[transition-state theory with Eckart tunneling on r2SCAN-D4//ωB97X-D3(BJ)] ligand-exchange channel of the gas-phase PtF6 + SiH3N(CH3)2 reaction leading to Pt(N(CH3)2)F5 + SiH3F (remark: not checked against measurements; in ωB97M-V at 300 °C it's limited by collisions, so only an upper bound; one step's saddle wasn't found in DFT; needs a change of spin, so may be far slower; overstated, as the saddle lies below the reactants; a path in another spin may be far faster; strong spin-orbit coupling is left out): triplet-channel log₁₀[k_∞(100 °C)/(cm³ molecule⁻¹ s⁻¹)] = -9.5, triplet-channel log₁₀[k_∞(200 °C)/(cm³ molecule⁻¹ s⁻¹)] = -9.5, triplet-channel log₁₀[k_∞(300 °C)/(cm³ molecule⁻¹ s⁻¹)] = -9.5, triplet-channel log₁₀[k_∞(400 °C)/(cm³ molecule⁻¹ s⁻¹)] = -9.4